Computed values

At the DFT (PBE) level, Ba2PCl (R-3m, No. 166) (under uniaxial strain of +4.5% in the [1-100] direction, other dimensions fixed) (remark: without LO-TO splitting) shows a highest Γ-point phonon frequency of 212 cm⁻¹.